{"formula": "RbKAuAs", "sg": "P21/m", "xc": "GGA-PBEsol", "lowest optical phonon frequency at Γ (imaginary shown as negative) [cm^-1]": 43.56}
{"formula": "Cu3Au-type Pt3Sn", "xc": "DFT-LDA", "lowest optical phonon frequency at Γ (imaginary shown as negative) [cm^-1]": 91.67}
{"formula": "Sn2O3", "sg": "R-3", "case": "+2.4% biaxial strain in the (0001) plane", "xc": "r²SCAN+rVV10", "lowest optical phonon frequency at Γ (imaginary shown as negative) [cm^-1]": 114.1}
{"formula": "Ti2Ir2BiSb", "sg": "P-4m2", "xc": "r²SCAN", "lowest optical phonon frequency at Γ (imaginary shown as negative) [cm^-1]": 78.25}
{"formula": "half-Heusler ZrPtPb", "xc": "DFT-LDA", "lowest optical phonon frequency at Γ (imaginary shown as negative) [cm^-1]": 146.0}
{"formula": "Cu3Ni3Sn2", "sg": "Fmmm", "case": "+1.5% biaxial strain in the (100) plane", "xc": "PET-OMat-S (machine-learned potential)", "lowest optical phonon frequency at Γ (imaginary shown as negative) [cm^-1]": 51.01}
{"formula": "Au2In", "sg": "Fd-3m", "xc": "GGA-PBEsol", "lowest optical phonon frequency at Γ (imaginary shown as negative) [cm^-1]": -58.02}
{"formula": "NaInSTe", "sg": "Cc", "xc": "r²SCAN", "lowest optical phonon frequency at Γ (imaginary shown as negative) [cm^-1]": 43.67, "average high-frequency dielectric constant": 5.070, "static refractive index n(0) averaged over directions": 2.252}